DFT results

At the transition-state theory on r²SCAN+rVV10 (no better than guessing on published processes) level, the initial uptake of tricarbonyl(2,3-dimethylbutadiene)ruthenium after the inhibitor trimethoxy(propyl)silane (100 Pa; a full layer wherever it stays) on clean TiN(100) vs. amorphous Si₃N₄ (4.3 NH₂/nm², 4.3 NH/nm²) (precursor at 10 Pa) (remark: this method missed its lab check on sticking probabilities; first steps on ideal surfaces, not a film's selectivity; one patch of a glass that a learned potential made; the slab has a lower form; this approach missed its lab check on selectivity) shows a log10 of the uptake rate on TiN(100) over that on Si₃N₄ at 250 °C of 14.6 and a log10 of the uptake rate on TiN(100) over that on Si₃N₄ at 350 °C of 12.9.